compound & symmetry & theory & remark & formation energy [eV/atom] \\
\hline
Ta3W2Mo & Cmm2 & MACE-MPA-0 (machine-learned potential) & - & -0.06 \\
AsCa$_4$ClS$_2$ & I4/mmm & DFT-LDA & - & -2.10 \\
MoNbSi$_5$Ti & P4/mmm & SOGGA & - & -0.20 \\
GaSc3N4 & C2/m & rVV10 & doubtful: it includes the strain energy of another functional's geometry & -1.48 \\
Hg$_3$Pt$_2$Sr & P6/mmm & DFT (PBEsol) & - & -0.36 \\
YCu2Ga2 & I4/mmm & HSE06 hybrid DFT & - & -0.45 \\
KRb2TlCl6 & R-3 & WC & - & -1.75 \\
O$_4$Y$_2$Zn & Fd-3m & DFT (PBEsol) & - & -2.84 \\
Al$_4$BNSb$_4$ & R3m & mBEEF & - & 0.04 \\
Be$_5$O$_6$Zn & P31m & r2SCAN meta-GGA & - & -2.72 \\
BaCu$_2$Si & P6$_3$/mmc & DFT-LDA & - & -0.28 \\
PbSiSn & P-3m1 & r²SCAN+SOC & - & 0.34 \\